Computed values

monoclinic zirconium indium arsenide (Zr$_{2}$InAs) (Cm, #8) | LDA | cell volume per atom: 21 Å³ per atom
tetragonal beryllium cadmium mercury telluride (BeCd$_{2}$HgTe$_{4}$) (I$\bar{4}$2m, #121) | HSE06 | computed band gap: 1.5 eV
tetragonal magnesium molybdate (MgMoO$_{4}$) (I4$_{1}$/a, #88) | HSE06 (remark: without LO-TO splitting) | top zone-centre optical mode: 909 cm⁻¹
TaIrZn (Imm2) | PBEsol | DOS within ~0.2 eV of E$_{F}$: 0.564 states/eV per atom | average v$_{F}$: 4.754 10⁵ m/s | polycrystalline shear modulus in the Voigt-Reuss-Hill approximation: 80.39 GPa | Young's modulus E in the Hill approximation: 216.7 GPa | direction-averaged Drude plasma frequency: 4.979 eV | directionally averaged resistivity–mean free path product: 10.59 10⁻¹⁶ Ω m²
ZrW2Si2 (P4/mbm) | PBEsol | formation energy per atom: -0.3 eV per atom
tetragonal Ag1 Cu2 Sb1 Te4 (I$\bar{4}$2m, #121) | r2SCAN | cell volume per atom: 30 Å³ per atom
monoclinic As1 Au1 O4 (C2/c, #15), on the lattice of AuPO4 | HSE06 | computed direct band gap: 3.821 eV
orthorhombic intermetallic La$_{2}$Rh$_{4}$ZnIn$_{5}$ (Cmmm, #65) | HSEsol (remark: doubtful) | DOS within ~0.4 eV of E$_{F}$: 0.484 states/eV per atom
monoclinic As1 H1 Sr1 (P2$_{1}$/m, #11), -0.8% biaxial strain in the (010) plane | HSE06 | unit-cell edge length a: 4.340 Å | lattice constant b: 4.812 Å | c: 6.422 Å | density: 4.085 g cm⁻³ | mean nearest-neighbour (NN) spacing: 1.940 Å | d$_{min}$(Sr–first shell): 2.730 Å
Ru2Si (I4/mmm), on the lattice of Pt2Si | PBEsol (remark: without LO-TO splitting) | top zone-centre optical mode: 366 cm⁻¹
orthorhombic cesium gold sulfide (CsAuS) (Cmcm, #63) | GW (G0W0 from r²SCAN) | computed band gap: 3.1 eV
stannite Cu2ZnGeS4 (I-42m), +2.4% uniaxial strain along [001] | r2SCAN | minimum optical phonon frequency ω$_{min}$ at the Γ point (imaginary modes negative): 83.45 cm⁻¹
orthorhombic As1 In2 O8 V1 (Amm2, #38) | r2SCAN (remark: doubtful: two programs disagree under PBEsol) | As–neighbour distance averaged over the 4 closest atoms: 1.703 Å
rhombohedral As1 B2 In3 Sb4 (R3m, #160) | PBEsol (remark: without LO-TO splitting) | top zone-centre optical mode: 562 cm⁻¹
monoclinic Br1 N3 Sr1 (P2$_{1}$/m, #11) | BEEF-vdW | electron effective mass: 1.34 m₀
monoclinic zinc nitride (ZnN$_{6}$) (C2, #5), +2% uniaxial strain along [100] | HSE06 | computed band gap: 4.9 eV